Ca2PdCu4Ge3 in P-4m2, No. 115
functional: GGA-PBEsol
N(E) within ~0.4 eV of EF: 0.407 states/eV per atom

Rh5Si3 in Pbam, No. 55
functional: SCAN
N(E) within ~0.4 eV of EF: 0.448 states/eV per atom

ordered Sn0.375Si0.125Ge0.5 in Cm, No. 8, neutral vacancy on the Sn sublattice (site 1 of 6), supercell size: 48 atoms
functional: r2SCAN meta-GGA
remark: doubtful: a label or description may not fit the structure that was computed
N(E) within ~0.4 eV of EF: 0.136 states/eV per atom

YPtGa4 in P21/m, No. 11
functional: r²SCAN+SOC
N(E) within ~0.4 eV of EF: 0.250 states/eV per atom

B2 IrAl in Pm-3m, Zr substituting for Ir, 1 in 16
functional: DFT-LDA
N(E) within ~0.4 eV of EF: 0.457 states/eV per atom

Ti4Mo4C3N5 in P3m1
functional: r²SCAN+rVV10
N(E) within ~0.4 eV of EF: 0.491 states/eV per atom

Y3Zr3TaN8 in R-3m, No. 166, neutral Ta antisite on the Zr site, supercell size: 30 atoms
functional: r²SCAN+rVV10
N(E) within ~0.4 eV of EF: 0.191 states/eV per atom

ordered PdIn0.5Ga0.5 in P63/mmc, No. 194, Sn-on-In substitution, on 1 of 8 sublattice sites
functional: optB88-vdW
N(E) within ~0.4 eV of EF: 0.279 states/eV per atom

TiMoC in R3m, No. 160, Ta-on-Mo substitution (site 2 of 2), on 1 of 8 sublattice sites
functional: AM05
N(E) within ~0.4 eV of EF: 0.783 states/eV per atom

Rb2TiF5 in P4/mmm, No. 123, Cl-on-F substitution (2-fold site), on 1 of 20 sublattice sites
functional: GGA-PBEsol
N(E) within ~0.4 eV of EF: 0.305 states/eV per atom
spin polarisation in the vicinity of the Fermi level: 98.39 %
total spin magnetic moment of the cell: 4 μB
maximum site-projected spin moment: 0.747 μB

Pd5In in R32
functional: r2SCAN meta-GGA
N(E) within ~0.4 eV of EF: 0.905 states/eV per atom

SnSi4C3Ge2 in P3m1, No. 156, neutral C antisite on the Ge site (site 1 of 2), supercell size: 30 atoms
functional: r2SCAN meta-GGA
N(E) within ~0.4 eV of EF: 0.101 states/eV per atom

Sr3LaMgIn3 in R3m, No. 160
functional: r2SCAN meta-GGA
N(E) within ~0.4 eV of EF: 0.610 states/eV per atom
mixing energy relative to La4MgIn3 and Sr4MgIn3 in the R-3m structure: 11.60 meV atom⁻¹

Ti7Co3 in P63mc
functional: r2SCAN meta-GGA
N(E) within ~0.4 eV of EF: 1.155 states/eV per atom

TiTaMo2Co12 in P-6m2, No. 187
functional: OFR2
N(E) within ~0.4 eV of EF: 0.948 states/eV per atom

Ti5Sn3 in P63/mcm, Ge substituting for Sn, 1 in 12
functional: vdW-DF2
N(E) within ~0.4 eV of EF: 0.954 states/eV per atom

La8Ge5Bi in I-4, Ga substituting for Ge (site 1 of 2), 1 in 10
functional: HSE06 hybrid DFT
N(E) within ~0.4 eV of EF: 0.470 states/eV per atom

Hf3Zr3MnSn2 in P31m, neutral Sn interstitial, 27-atom cell
functional: GGA-PBEsol
N(E) within ~0.4 eV of EF: 0.786 states/eV per atom

Nb6MoRu in I4/mmm, No. 139, Au-on-Ru substitution, on 1 of 4 sublattice sites
functional: optB86b-vdW
N(E) within ~0.4 eV of EF: 0.766 states/eV per atom

Ta2W3Mo4 in P-3m1, No. 164, Hf-on-Mo substitution (next to 1 Mo, 3 Ta and 4 W), on 1 of 16 sublattice sites
functional: HSE06 hybrid DFT
N(E) within ~0.4 eV of EF: 0.346 states/eV per atom

ZrTi5NbN7 in Cm
functional: GGA-PBEsol
N(E) within ~0.4 eV of EF: 0.413 states/eV per atom

ZrMo3C2N2 in C2/m, No. 12, neutral Mo antisite on the N site, supercell size: 32 atoms
functional: GGA-PBEsol
N(E) within ~0.4 eV of EF: 0.350 states/eV per atom

Ti2WMoS8 in Pmm2, No. 25, neutral vacancy on the S sublattice (next to 2 Ti and 1 W), supercell size: 24 atoms
functional: GFN1-xTB (tight binding)
remark: doubtful: it relaxed to a cell whose proportions differ from the given one's by over 8%
N(E) within ~0.4 eV of EF: 0.736 states/eV per atom

Pd4Ni4Ge5Si3 in Pm, No. 6
functional: HSE06 hybrid DFT
N(E) within ~0.4 eV of EF: 0.233 states/eV per atom